hexagonal zinc telluride [P6<sub>3</sub>mc, no. 186], neutral vacancy on the Zn sublattice (site 2 of 2), 32-atom supercell, Te-rich conditions by r2SCAN (remark: doubtful: it includes the strain energy of another functional's geometry) => defect formation energy 1.28 eV
GeSi2C2Sn [I-4m2], (100) surface, 6.9 Å film by WC (remark: doubtful: it includes the strain energy of another functional's geometry) => surface energy 1.34 J/m²
orthorhombic zirconium diphosphide(010) slab [Pnma, no. 62], 5.2 Å thick by PBEsol => density of states within about 0.2 eV of the Fermi level 0.244 states/eV per atom
monoclinic lutetium tantalate(001) slab [P2/c, no. 13], 7.9 Å thick by PBE => surface energy 1.35 J/m²
Fe2Se3O9 [P63/m] by rSCAN (remark: not the ground state) => largest spin moment on one atom 4.111 μB
monoclinic SnSiS<sub>2</sub>Se<sub>2</sub> [C2, no. 5], +3% (001) epitaxial strain, {110} in tetragonal indexing by HSE06@PBE => theoretical widest gap near the Fermi level 2.594 eV, theoretical gap between filled and empty levels 2.594 eV
A15 Nb3Pt [Pm-3n], Ti substituting for Nb, 1 in 24 by PBEsol => substitution energy -0.52 eV
tetragonal ordered PbS<sub>0.8</sub>Te<sub>0.2</sub>(110) slab [I4/m, no. 87], 6.7 Å thick by PBEsol => electron affinity 3.47 eV
monoclinic NbW<sub>2</sub>Si<sub>6</sub>(100) slab [C2/m, no. 12], 16.0 Å thick by optB88-vdW => density of states within about 0.2 eV of the Fermi level 0.429 states/eV per atom
MnP-type NiSi [Pnma], (001) surface, 14.0 Å film by PET-OMat-S (machine-learned potential) => surface energy 1.81 J/m²
orthorhombic TaWMo(100) slab [Fmm2, no. 42], 7.9 Å thick by PBE (remark: doubtful: it includes the strain energy of another functional's geometry) => surface energy 3.53 J/m²
orthorhombic YScAlInN<sub>4</sub> [Pmm2, no. 25] by WC => hole mass (harmonic mean over directions) 0.619 m_e